Computed values

RbGa3S5 [P21/c] / r²SCAN+rVV10 / electron effective mass: 0.46 mₑ
KTbTe4 [P4/nbm, #125] / r²SCAN+rVV10 / electron effective mass: 0.58 mₑ
C9H10NO9Tb [P-1, #2] / r²SCAN+rVV10 / electron effective mass: 21.00 mₑ
TlBiCuCl6 [C2] / r²SCAN+rVV10 / electron effective mass: 37.00 mₑ
LiVOsGe [F-43m] / r2SCAN / electron effective mass: 0.64 mₑ
PbMoF5 [C2/c, #15] / r²SCAN+U / electron effective mass: 0.97 mₑ
Li8CrS6 [P63cm, #185] / r2SCAN / electron effective mass: 10.00 mₑ
Na2MgZnSb2 [Ibam, #72] / r²SCAN+rVV10 / electron effective mass: 0.40 mₑ
C8H10N2O3 [Cc] / r²SCAN+rVV10 / electron effective mass: 4.40 mₑ
C11H17ClPd [P-1, #2] / r²SCAN+rVV10 / electron effective mass: 7.40 mₑ
C23H14N2 [P21, #4] / r²SCAN+rVV10 / electron effective mass: 7.80 mₑ
lead germanate [P3, #143] / r2SCAN / electron effective mass: 5.90 mₑ
Li2AgNp3S8 [R3m, #160] / r2SCAN / electron effective mass: 2.60 mₑ
AlCr5S8 [F-43m] / r2SCAN / electron effective mass: 0.61 mₑ
NaLa2PaS6 [R3, #146] / r²SCAN+rVV10 / electron effective mass: 26.00 mₑ
BiAlRuO6 [P42nm] / r2SCAN / electron effective mass: 0.42 mₑ